Calculated properties

compound & space group & method & remark & enthalpy of formation [eV per atom] & measured \\
\hline
HfVRe & Imma, orthorhombic & optB88-vdW & doubtful: it includes the strain energy of another functional's geometry & -0.41 & - \\
V₄CrN₅ & I4/m, tetragonal & LAK & doubtful: it includes the strain energy of another functional's geometry & -0.99 & - \\
InWAs₃ & R3̄c, rhombohedral & PET-MAD-S 1.6 (machine-learned potential) & - & 0.15 & - \\
YMnSi & P4/nmm, tetragonal & PBEsol & - & -0.62 & - \\
KSr₂AsI₂ & P6̄m2, hexagonal & PBEsol & - & -1.46 & - \\
Hf₃ZrSe₈ & P4̄2m, tetragonal & SevenNet-0+D3(BJ) (machine-learned potential) & - & -1.20 & - \\
CoCu₂Al₃ & P4/mmm, tetragonal & PBEsol & - & -0.36 & - \\
GeWS₂Te₂ & P3m1, trigonal & PBE & doubtful: it includes the strain energy of another functional's geometry & -0.10 & - \\
Sc₄AlBN₆ & P3m1, trigonal & r2SCAN & - & -1.43 & - \\
Ca₂Cd₃As₃ & P4mm, tetragonal & PBEsol & - & -0.42 & - \\
Ge₂V₂Te₅ & P3m1, trigonal & rVV10 & - & -0.10 & - \\
Ca2ZrTiO6 & P4/mmm & LAK & doubtful: it includes the strain energy of another functional's geometry & -3.41 & - \\
KSbF₆ & P4₂/mcm, tetragonal & SevenNet-l3i5 (machine-learned potential) & - & -2.63 & - \\
PbGa₂ZrO₆ & R32, rhombohedral & MACE-MPA-0 (machine-learned potential) & - & -2.06 & - \\
Pb₂TiSnO₆ & P4/mmm, tetragonal & vdW-DF-cx & doubtful: it includes the strain energy of another functional's geometry & -2.01 & - \\
LaNi₄Cu & P6̄m2, hexagonal & optB88-vdW & doubtful: it includes the strain energy of another functional's geometry & -0.30 & LaNi4Cu (P6/mmm): formation enthalpy = -34.2 kcal/mol (298 K, aluminum solution calorimetry) \\